formula, space group, system, theory, remark, result
Ir, #225, Ge_Ir, LAK + defect scattering theory, -, residual resistivity per atomic percent in the dilute limit 4.16 μΩ cm per at.%
gaseous CF2OH, -, -, ωB97M-V//ωB97X-D3(BJ), not checked against measurements, EA_ad 1.40 eV
reaction of Ti(N(CH₃)₂)(NH₂)* with H* to form Ti(NH₂)* and HN(CH₃)₂* on N/Ti-terminated TiN(100), -, -, r2SCAN+rVV10//rev-vdW-DF2, "the same calculation in rev-vdW-DF2 missed its lab check; the saddle is only one stage's, and another may be higher; DFT didn't follow the whole path", activation energy relative to the separately adsorbed reactants 1.99 eV
gas-phase reaction ZrCl3(OtBu) → ZrCl2(OtBu) + Cl, -, -, a collision-limit estimate on r2SCAN-D4//PBE0-D3(BJ), not checked against measurements, upper limit of log10 k∞ (k∞ in s⁻¹) at 200 °C -36.8; upper limit of log10 k∞ (k∞ in s⁻¹) at 300 °C -27.4; upper limit of log10 k∞ (k∞ in s⁻¹) at 400 °C -20.8
reaction Rh(cod)(Cp)* → Rh(cyclo[CCHCHCHCH])(cod)* + H* on Rh(111) precovered with 3.8 NH per nm², -, "1.57 nm² cell, cod: 1,5-cyclooctadiene", r2SCAN+rVV10//rev-vdW-DF2, the same calculation in rev-vdW-DF2 missed its lab check on clean surfaces' barriers; any barrier to entering the layer is left out; the slab's lower magnetic state isn't used, transition-state energy referenced to the vapour-phase reactant -1.10 eV
polar orthorhombic (Pca21) HfO₂ with Al on 12.5% of the cation sites and compensating vacancies on 3.12% of the O sites, -, "(111) film, in-plane biaxial strain 0%, a single quasi-random Hf₂₈Al₄O₆₂ configuration", DFT (PBEsol), not checked against measurements; a more distorted form of the stress-free polar phase is lower, "orientationally averaged static dielectric constant, clamped cell 24.3; ε_zz^S (static, z along the film normal) 27.4; ⟨ε_∞⟩ 4.88; static dielectric constant along the long a axis at fixed strain 19.6; clamped static relative permittivity along b 25.1; static relative permittivity ε_r along the polar c-axis at constant strain 28.2"
gas-phase dissociative electron attachment e⁻ + InH2(NMe2) → InH2⁻ + NMe2, -, -, r2SCAN-D4//ωB97X-D3(BJ), not checked against measurements, thermodynamic threshold (T = 0 K) 1.16 eV
SiC, #186, "primary C recoil, single 22.6 eV recoil event, 4H structure, one of the nonequivalent lattice sites, 4-fold coordinated by Si, 192-atom simulation cell, T = 0 K, initial velocity along [-0.03 -0.97 1 0.8] at 57° to a nearest-neighbor direction, aimed 1.6 Å wide of the Si atom 4.1 Å ahead", r2SCAN molecular dynamics, -, PKA displacement at t = 2.36 fs 0.44 angstrom; PKA displacement at t = 3.55 fs 0.65 angstrom; PKA displacement at t = 4.78 fs 0.86 angstrom; PKA displacement at t = 7.43 fs 1.27 angstrom; PKA displacement at t = 11.18 fs 1.78 angstrom; PKA displacement at t = 16.42 fs 2.38 angstrom
an O vacancy in amorphous InGaZnO4 of low density (5.24 g/cm³), -, "mean over 5 sites with 2 Ga + 1 Zn around the O site, Fermi level at the conduction band minimum, against ½O2", HSE06 hybrid DFT, a learned potential made the glass; not checked against measurements, "defect formation energy, q = +2 3.86 eV"
gaseous Co2(CO)8 in the saturated vapor over solid Co2(CO)8, -, "molecular solid, P21/m, 4 f.u. per primitive cell", r2SCAN-D4//rev-vdW-DF2, "the same calculation in rev-vdW-DF2 missed its lab check on differences between like compounds; melting and decomposition are ignored; this method overstates metal-organics' vapor pressures, on average over tenfold", mole fraction x at the 1 Torr vapor-pressure temperature 1
diamond-cubic Ge, #227, "W_Ge, neutral defect with 2 unpaired electrons, concentration 1 × 10²⁰ cm⁻³", PBEsol (partly with r2SCAN force constants) + T-matrix and Boltzmann transport, "the same calculation in r2SCAN missed its lab check; leaves out scattering by the defect's spin or reorientation; from a small supercell, whose images affect the defect strongly; the host's gap nearly or wholly closes in this functional", lattice thermal conductivity κ_L at 300 K for a boundary mean free path of 20 nm 5.49 W/(m K); lattice thermal conductivity κ_L at 300 K for a boundary mean free path of 100 nm 9.71 W/(m K); lattice thermal conductivity κ_L at 300 K for a boundary mean free path of 1000 nm 15.8 W/(m K)
interstitial F in non-crystalline In-Zn oxide of metal ratio In:Zn = 1:1, -, "site of a twofold-coordinated fluoride anion at charge -1, F–In and F–Zn distances of 2.15 and 2.22 Å respectively, Fermi energy at the conduction band edge, with respect to ½F₂", r2SCAN meta-GGA, a learned potential made the glass; not checked against measurements; one site in one model, "defect formation energy, q = -1 -2.90 eV"
diamond cubic Si, #227, "N_Si, RTA at 300 K, 1×10²⁰ cm⁻³ defects in the -1 charge state, N displaced from the lattice site on relaxation, without phonon–carrier scattering", r2SCAN + T-matrix and Boltzmann transport, this method missed its lab check on dopants that give free carriers, frequency at which the cumulative κ_L reaches 50% of its total 1.5 THz; MFP below which phonons contribute 50% of the lattice thermal conductivity 1500 nm
the reaction MoI2* + H* → MoI* + HI* on Mo(321), -, -, optB88-vdW//rev-vdW-DF2, "the same calculation in rev-vdW-DF2 missed its lab check; no saddle, and the path may rise further; the top lies below the separated reactants or products", "maximum energy along the proposed reaction path, relative to the separately adsorbed reactants 2.08 eV"
the aqueous equilibrium [TaOCl(OH)3(H2O)]⁻ + Cl⁻ + H⁺ ⇌ [TaCl2(OH)4]⁻ + H2O, -, -, PBE0-D3(BJ)/SMD//B3LYP-D4 with no outer waters and a literature proton hydration energy, "not checked against measurements, and ωB97M-V/SMD's mean absolute error on binding constants is 8.1 log units", decimal logarithm of the equilibrium constant K at 25 °C 9.9
single N-for-O substitution in an amorphous oxide with cation composition In:Ga:Zn = 1:4:1, -, "on a host O site, original nearest neighbours Ga (1.82 Å), Ga (1.83 Å) and Zn (2.02 Å)", HISS, "a learned potential made the glass; not checked against measurements, and a related check on crystals missed; one site in one model; includes a lasting rearrangement of the glass", E_CBM - E(+1/-1) 1.33 eV; E(+1/-1) - E_VBM 2.61 eV
reaction Sc(CH3NC(CH3)NCH2)* → Sc* + CH3NC(CH3)NCH2* on Al/Sc-terminated Al3Sc(111) precovered with 12.1 N per nm², -, slab cell with a surface area of 1.16 nm², harmonic transition-state theory on optB88-vdW//rev-vdW-DF2, "the same calculation in rev-vdW-DF2 missed its lab check on clean surfaces' barriers; the surface itself rearranges; the layer rearranges into a lower form than its reference; the layer has a lower arrangement that the search missed; counts from the reactant's rearranged layer; the top may be too high, as its layer is in a higher form than the reactant's; may include a further rebuilding of the surface; only an estimate, as no saddle converged", decadic logarithm of the forward rate coefficient in s⁻¹ at 200 °C -5.6; decadic logarithm of the forward rate coefficient in s⁻¹ at 300 °C -2.3; decadic logarithm of the forward rate coefficient in s⁻¹ at 400 °C 0.0
exchange reaction SiBr₄(g) + SiH₃N(CH₃)₂(g) → SiBr₃N(CH₃)₂(g) + SiH₃Br(g), -, -, CCSD(T)//ωB97X-D3(BJ), not checked against measurements, enthalpy of reaction at 298 K -38.0 kJ mol⁻¹
gaseous POI2, -, name: diiodooxophosphorus, ωB97M-V without VV10//ωB97X-D3(BJ), -, permanent electric dipole moment 2.27 D
SnH⁻ + O dissociation channel of isolated Sn(O)H⁻, -, -, ωB97M-V//ωB97X-D3(BJ), not checked against measurements, dissociation energy at 0 K 4.72 eV
non-crystalline In-Ga oxide of metal composition In:Ga = 1:1, -, "In atom (neighbours O at 2.07, 2.15, 2.16, 2.19 and 2.30 Å; nearest metal Ga at 3.08 Å; 4.47 Å from the defect) at interstitial H (charge 0; as H on metal; nearest metals Ga at 1.9 Å, Ga at 2.5 Å, In at 2.7 Å, Ga at 2.7 Å and In at 2.7 Å)", HSE06 on r2SCAN geometries, a learned potential made the glass; this form is never the stable one in HSE06, s contribution to the local spin moment in the PAW sphere 0.003 electrons; p spin population ρ_p inside the atom's PAW sphere 0.003 electrons; n_d↑ − n_d↓ in the atom's PAW sphere 0.001 electrons
gaseous SiCl2(OSiH3), -, name: dichloro(siloxo)silicon, PBE0-D3(BJ)//ωB97X-D3(BJ), not checked against measurements, vertical ionization energy 8.88 eV; AIE 7.37 eV; vertical electron affinity (VEA) 1.48 eV; EA_ad 2.55 eV; anion vertical electron detachment energy (VEDE) 3.56 eV
diffusion of the Si vacancy along the coincidence interface of B20 CoSi(001) with TiN(001), -, "surface cell ratio 4:9, misorientation 0°, ε1 = -2.4% and ε2 = -2.4% in TiN", DFT (PBEsol), the same calculation in r2SCAN missed its lab check; an idealized interface; not relaxed in its magnetic state; the interface was relaxed in a higher electronic state, segregation energy relative to the same defect in bulk CoSi (negative = favourable) -1.44 eV
bare Co(0001), -, surface Co atom (bonded to 12 Co; 1.9 Å below the surface's top heavy atom; one of 16 alike), RPBE ΔSCF on r2SCAN+rVV10 geometries, about the mean of a spin-split line, Co 2p3/2 BE shift from the substrate signal 0.09 eV
zinc blende GaN with Y on 16.7% of the cation sites, -, "stress-free, one quasi-random Ga40Y8N48 cell", r2SCAN meta-GGA, not checked against measurements, cell parameter a 4.623 angstrom
α-Si3N4, P31c, "C on Si's site, on the 6c site with 4 N neighbours at a mean 1.74 Å, with the pure elements as reservoirs", rev-vdW-DF2 with HSE06 band edges, not checked against measurements, defect formation energy with E_F halfway between the VBM and CBM 5.11 eV; stable charge state q at midgap E_F 0.00 e
gas-phase reaction ZnCl(NMe2) → ZnCl + NMe2, -, -, a collision-limit estimate on PBE0-D3(BJ), not checked against measurements, upper limit of log10 k∞ (k∞ in s⁻¹) at 200 °C -10.2; upper limit of log10 k∞ (k∞ in s⁻¹) at 300 °C -5.2; upper limit of log10 k∞ (k∞ in s⁻¹) at 400 °C -1.7
free-standing (110) slab of tetragonal (P42/nmc) ZrO₂ with 6 cation layers, -, "orientation given for a 3.6 × 3.6 × 5.2 Å bulk cell, each surface carrying 1 adsorbed HF per 26 Å²", HSE06 on r2SCAN+rVV10 geometries, not checked against measurements; it may have no barrier to the lower form; sensitive to the arrangement of H; only metastable; the k-mesh can miss a band edge, average bulk-based EA of the two surfaces 3.12 eV
ZrAu₃, #59, "relaxed using the r2SCAN functional, a the shortest axis and b the longest", r2SCAN + spin-orbit coupling, -, mean Fermi velocity v_F 5.23 ×10⁵ m/s
gas-phase ion-pair formation e⁻ + SiMe2(OSiH3) → SiMe2⁺ + SiH3O⁻ + e⁻, -, -, r2SCAN-D4//ωB97X-D3(BJ), not checked against measurements, thermodynamic threshold (T = 0 K) 9.06 eV
oxidation by aqueous H₂O₂ of the Si–Si bond in silicon modeled as a SiH₂F–SiH₃ cluster, -, "explicit solvation by 3 extra waters, 1 molar etchant, oxidation in more than one elementary step", r2SCAN-D4/SMD//B3LYP-D4, this method missed its lab check; the change with temperature is unreliable, base-10 logarithm of the per-bond Eyring rate in s⁻¹ at 80 °C and an etchant concentration of 1 mol L⁻¹ 5.7
a free-standing (001) film of 6 cation layers cut from polar orthorhombic (Pca21) HfO2, -, "polar axis c, 1×2 cell, with 2 × (OH⁻ added on the positive face and H⁺ added on the negative face), doped with 2 Lu for Hf and 1 O vacancy per 52 Å² cell, dopants in the middle layers", r2SCAN+rVV10, not checked against measurements; sensitive to the arrangement of H; the k-mesh can miss a band edge; 4f levels left out, IE (positive polar face) 6.68 eV; ionization energy of the negative polar surface 7.09 eV; EA (positive polar face) 2.36 eV; χ (P⁻ surface) 2.77 eV; theoretical VBM–CBM gap (counting any surface states) 4.32 eV